Simulation summary

Calculations on Sc3Ti2TaN6 in C2/m with DFT-r2SCAN yield a lattice parameter a of 5.343 Å, a lattice constant b of 9.257 Å and a c of 5.390 Å.
With DFT-r2SCAN, we obtain for I substituting for Te in HfTeH2 in R3m (1 in 16) a lattice parameter a of 3.581 Å, a c of 14.98 Å, a doped-site bond distance d$_{avg}$, averaged over the 11 nearest neighbours of 2.986 Å and a relative change in volume per atom of 0.272 %.
With DFT-PBEsol, we obtain for the (100) surface of TiV3 in P4/nmm (7.5 Å film) a workfunction of 3.64 eV.
With DFT-PBEsol, we obtain for neutral V$_{\mathrm{Sb}}$ (site 5 of 6) in InAl$_{5}$Sb$_{6}$ in Pm, #6 (24-atom supercell) (remark: doubtful) a net μ$_{spin}$ per cell of 0.104 μ_B and a maximum local spin moment of 0.005 μ_B.